{"formula": "the gas-phase dissociative ionization e⁻ + VCl3(NHMe) → VCl2(NHMe) + Cl⁺ + 2 e⁻", "xc": "B2GP-PLYP-D3(BJ)//ωB97X-D3(BJ)", "remark": "not checked against measurements; spin-contaminated", "thermochemical threshold energy at 0 K [eV]": 15.88}